DFT results

Calculations on antimony-site sulfur (S<sub>Sb</sub>) (8-fold site) in RbSb (space group P2<sub>1</sub>/c) (substituted fraction x = 1/16) with hybrid DFT (HSE06) yield a ΔE<sub>sub</sub> of -0.38 eV.
Calculations on boron-site carbon (C<sub>B</sub>) in V<sub>5</sub>BGe<sub>3</sub> (space group P6<sub>3</sub>/mcm) (substituted fraction x = 1/4) with DFT (r2SCAN) yield a ΔE<sub>sub</sub> of 0.37 eV.
Calculations on a substitutional carbon impurity at the boron site in hexagonal TbIr3B2 (space group P6/mmm, hexagonal) (1/12 substitution) with DFT (r2SCAN) (remark: doubtful: it includes the strain energy of another functional's geometry) yield a ΔE<sub>sub</sub> of 2.39 eV.
With DFT (PBEsol), we obtain for antimony-site arsenic (As<sub>Sb</sub>) in Ba<sub>2</sub>SbTe<sub>5</sub> (space group I4mm) (substituted fraction x = 1/4) (remark: doubtful) a ΔE<sub>sub</sub> of 0.25 eV.
With vdW-DF-C09, we obtain for calcium-site tantalum (Ta<sub>Ca</sub>) (16-fold site) in Ca<sub>3</sub>Pt<sub>2</sub>Ga<sub>9</sub> (space group C2/m) (substituted fraction x = 1/6) (remark: doubtful: it includes the strain energy of another functional's geometry) a ΔE<sub>sub</sub> of 3.41 eV.
With DFT (PBEsol), we obtain for magnesium-site lead (Pb<sub>Mg</sub>) in Sr<sub>2</sub>MgAg (space group Fm-3m) (substituted fraction x = 1/8) a ΔE<sub>sub</sub> of -1.39 eV.
Calculations on calcium-site hafnium (Hf<sub>Ca</sub>) in CaPtAl (space group P4/nmm) (substituted fraction x = 1/8) with AM05 (remark: doubtful: it includes the strain energy of another functional's geometry) yield a ΔE<sub>sub</sub> of 0.68 eV.
With DFT (r2SCAN), we obtain for niobium-site titanium (Ti<sub>Nb</sub>) in NbRh (space group P4/mmm) (substituted fraction x = 1/16) (remark: doubtful) a ΔE<sub>sub</sub> of -0.54 eV.
With DFT-LDA, we obtain for silicon-site antimony (Sb<sub>Si</sub>) in orthorhombic Ba<sub>2</sub>SiO<sub>4</sub> (substituted fraction x = 1/4) (remark: doubtful: it includes the strain energy of another functional's geometry) a ΔE<sub>sub</sub> of 6.64 eV.
With PET-MAD-S 1.6 (machine-learned potential), we obtain for Al substituting for Cd (site 2 of 3) in CdZnTe2 (space group C2) (1 in 9) a ΔE<sub>sub</sub> of 0.22 eV.
Calculations on boron-site silicon (Si<sub>B</sub>) (site 4 of 5) in In<sub>2</sub>B<sub>5</sub>N<sub>7</sub> (space group Cm) (substituted fraction x = 1/15) with TM (remark: doubtful: it includes the strain energy of another functional's geometry) yield a ΔE<sub>sub</sub> of 0.14 eV.
Calculations on Zr substituting for Hf (14-fold site) in Hf2NiCu3Al2 (space group P3m1) (1 in 8) with r2SCAN+SOC (remark: doubtful: it includes the strain energy of another functional's geometry) yield a ΔE<sub>sub</sub> of -0.08 eV.
Calculations on calcium-site yttrium (Y<sub>Ca</sub>) in orthorhombic perovskite CaTiO<sub>3</sub> (substituted fraction x = 1/8) with DFT (PBEsol) yield a ΔE<sub>sub</sub> of -1.05 eV.
Calculations on Ag substituting for Ni in L10 NiPt (space group P4/mmm) (1 in 16) with r2SCAN+rVV10 (remark: doubtful: it includes the strain energy of another functional's geometry) yield a ΔE<sub>sub</sub> of 0.87 eV.
Calculations on Pb substituting for Tl in Tl2ZrBr6 (space group C2/m) (1 in 8) with r2SCAN+rVV10 (remark: doubtful: it includes the strain energy of another functional's geometry) yield a ΔE<sub>sub</sub> of 1.46 eV.
Calculations on Ca substituting for Ag in L12 Pt3Ag (space group Pm-3m) (1 in 8) with r2SCAN+SOC yield a ΔE<sub>sub</sub> of -2.19 eV.
With TM, we obtain for iridium-site nickel (Ni<sub>Ir</sub>) (site 3 of 3) in Ca<sub>2</sub>Ir<sub>5</sub>B<sub>4</sub> (space group Fmmm) (substituted fraction x = 1/15) (remark: doubtful: it includes the strain energy of another functional's geometry) a ΔE<sub>sub</sub> of 0.59 eV.
Calculations on platinum-site manganese (Mn<sub>Pt</sub>) in cubic Pt<sub>3</sub>Al (substituted fraction x = 1/24) with hybrid DFT (HSE06) (remark: doubtful: it includes the strain energy of another functional's geometry) yield a ΔE<sub>sub</sub> of -0.82 eV.
With DFT (PBEsol), we obtain for Se substituting for Al in 2H-CuAlO2 (space group P63/mmc) (1 in 8) (remark: doubtful) a ΔE<sub>sub</sub> of 9.71 eV.
Calculations on tungsten-site tin (Sn<sub>W</sub>) (site 2 of 3) in TaW<sub>3</sub>N<sub>4</sub> (space group Pmm2) (substituted fraction x = 1/12) with r2SCAN+D3(BJ)+SOC (remark: doubtful: it includes the strain energy of another functional's geometry) yield a ΔE<sub>sub</sub> of 2.60 eV.
Calculations on Se substituting for N (next to 2 Ti and 2 Zr) in ZrTi2N4 (space group Cmcm) (1 in 24) with DFT (PBEsol) yield a ΔE<sub>sub</sub> of 2.18 eV.
Calculations on oxygen-site phosphorus (P<sub>O</sub>) in pyrite-type SnO<sub>2</sub> (space group Pa-3) (substituted fraction x = 1/16) with hybrid DFT (HSE06) (remark: doubtful: it includes the strain energy of another functional's geometry) yield a ΔE<sub>sub</sub> of 6.08 eV.
With MS0, we obtain for Er substituting for Sc in ScAl4N5 (space group I-4m2) (1 in 5) (remark: doubtful: it includes the strain energy of another functional's geometry) a ΔE<sub>sub</sub> of 0.35 eV.
With hybrid DFT (HSE06), we obtain for arsenic-site tin (Sn<sub>As</sub>) (site 2 of 4) in Ga<sub>6</sub>AlAs<sub>4</sub>Sb<sub>3</sub> (space group P1) (substituted fraction x = 1/8) a ΔE<sub>sub</sub> of 1.63 eV.